Within PBE0-D3(BJ)//ωB97X-D3(BJ), the gas-phase ion-pair formation e⁻ + Al(NEt2) → Al⁻ + NEt2⁺ (rearranged) + e⁻ (remark: not checked against measurements) is found to have a thermodynamic energy threshold E_thr at 0 K of 8.22 eV.
Within r2SCAN+rVV10, HfCl4 adsorbed on a full inhibitor layer of bis(dimethylamino)dimethylsilane (bound by SiMe2(NMe2)2 + H* → SiC4H12N* + C2H7N; 2.1 per nm²), less one molecule per cell, on amorphous SiO2 with 4.1 OH/nm² (supercell area of 1.45 nm²) (remark: not checked against measurements; one patch of a glass that a learned potential made; the reference layer relaxed to a lower form; the slab has a lower form) is found to have an adsorption energy for molecular (undissociated) adsorption, negative if favorable of -1.16 eV.
the gas-phase electron-impact dissociative ionization e + Al(OAc)3 → Al(OAc)2⁺ + OAc + 2e was studied in B2GP-PLYP-D3(BJ)//ωB97X-D3(BJ) (remark: not checked against measurements), where its thermodynamic energy threshold E_thr at 0 K equals 11.37 eV.
Within PBEsol on rescaled r2SCAN geometries, a suspended (110)-oriented film, 1.05 nm in thickness, of ruthenium monoaluminide (Pm-3m, no. 221) (5 ML thick) (remark: this method missed its lab check on elements' work functions) is found to have a work function Φ of 4.83 eV.
The etch step (*N)3SiF + CHF3(g) → (*N)2SiF2 + *N(CHF2) (CHF3 breaking the Si-N back bond) on amorphous Si3N4 with surface concentrations [F] = 4.3 nm⁻² and [NH] = 4.3 nm⁻² (central Si with r(Si–F) = 1.58 Å and r(Si–N) = 1.73, 1.77, 1.80 Å before reaction, scissile bond 1.73 Å, A_cell = 1.16 nm²) was studied in r2SCAN+rVV10 (remark: its edge-sharing tetrahedra may be unusually reactive; one patch of a glass that a learned potential made; one site of one small amorphous model; the surface is metastable, as it has a lower form), where its change in outward dipole moment per cell from the initial surface to the adsorbed products equals -0.23 e Å.
an isolated pair of neutral Ge and Re atoms (lowest electronic state found, relative to the separate atoms) was studied in scalar-relativistic MP2 (remark: not checked against measurements; lacks spin-orbit coupling, which matters here), where its interatomic potential at 2 Å equals -1.136 eV and its interatomic potential at 2.2 Å equals -1.848 eV.
Disorder due to antisite defects in scandium trialuminide (Pm-3m, no. 221) (long-range order parameter S = 0.74, with 1 fully ordered and 0 fully disordered) was studied in PBEsol, where its typical nearest-neighbor distance d(Sc–Sc) equals 3.03 Å, its typical nearest-neighbor distance from Sc to Al equals 2.85 Å and its typical nearest-neighbor distance d(Al–Al) equals 2.85 Å.
Within r2SCAN+rVV10, a short-circuited TaC(111)/GaN(0001)/TaC(111) capacitor with a wurtzite film and C-terminated electrodes (8 cation planes thick, rock-salt TaC strained to fit the film, single domain, at the interface that the polarization points toward) (remark: not checked against measurements; an interface reacted) is found to have an areal density of contacts between gallium in the film and carbon in the electrode of 11.4 per nm², a minimum Ga(film)–C(electrode) interatomic distance d_min of 2.01 Å and a mean interfacial bond length between film Ga and electrode C of 2.01 Å.
A free-standing 3.08 nm thick (100) film of Ir (Fm-3m) (16 atomic layers) was studied in RPBE on rescaled r2SCAN geometries (remark: not checked against measurements), where its E − E_bulk per atom at 0 K equals 0.155 eV per atom and its excess energy normalized by the nominal surface area at 0 K equals 2.62 J/m^2.
the surface reaction CH3NC(CH3)NCH_ads → CH3NC(CH3)NC_ads + H_ads on single-crystal Ni(111) was studied in RPBE//rev-vdW-DF2 (remark: not checked against measurements), where its reaction energy for separately adsorbed reactants and products equals -0.53 eV.
Within PBE0-D3(BJ)//ωB97X-D3(BJ), H atom elimination from MnH2 upon gas-phase electron capture to leave the MnH⁻ anion (remark: not checked against measurements) is found to have a thermodynamic energy threshold E_thr at 0 K of 2.18 eV.
Within HSE06 on r2SCAN geometries, an O atom (bonded to 3 Ga; 3.30 Å from the defect) at interstitial H (charge +1; as a hydroxyl; nearest metals Ga at 2.5 Å, Ga at 2.6 Å, Ga at 2.6 Å, Ga at 3.2 Å and Ga at 3.3 Å) in Ga2O3 in the amorphous state (remark: such values missed their lab check; a learned potential made the glass) is found to have an oxygen-17 quadrupolar coupling C_Q of 3.31 MHz.
a 3-layer stack of GaS in AbbA CaaC AbbA stacking (site letters run upward through the stack, cations lowercase and anions uppercase) was studied in rev-vdW-DF2 (remark: not checked against measurements), where its valence band maximum with respect to the top-surface vacuum level equals -6.002 eV and its E_CBM − E_vac (top side) equals -4.150 eV.
Within ωB97X-D3(BJ), gaseous InMe2(StBu) (name: (tert-butanethiolato)dimethylindium) is found to have a net Hirshfeld charge on the In atom of 0.54 e, a q_Hirshfeld per Me ligand of -0.17 e and a Hirshfeld charge on the tert-butanethiolato ligand of -0.20 e.
An O atom (bonded to 2 In and 1 Ga; to 3 In and 1 Ga without the defect; 3.29 Å from the defect) at an O vacancy holding one H (charge +1; as H on metal; the missing O was bonded to 2 In, 1 Ga and 1 Zn; nearest metals Zn at 2.1 Å, Ga at 2.2 Å, In at 2.6 Å, In at 2.7 Å and Ga at 3.3 Å) in amorphous InGaZnO4 of low density (4.75 g/cm³) was studied in HSE06 on r2SCAN geometries (remark: such values missed their lab check; a learned potential made the glass), where its oxygen-17 quadrupolar coupling C_Q equals 2.44 MHz.
Within transition-state theory on r2SCAN+rVV10, the reaction OH* + HCOOH → O2CH* + H2O on amorphous Al2O3 with 7.2 OH/nm² (A = 1.11 nm², P = 10 Pa) (remark: not checked against measurements; one patch of a glass that a learned potential made; other bonds change too; the slab has a lower form; with estimated vibrations) is found to have a −kB d ln k_des/d(1/T) of the gaseous product at 250 °C of 1.04 eV, a log10 of the pre-exponential of the product desorption step in s⁻¹ at 250 °C of 16.6 and a common logarithm of k_des in s⁻¹ for the volatile product at 250 °C of 6.5.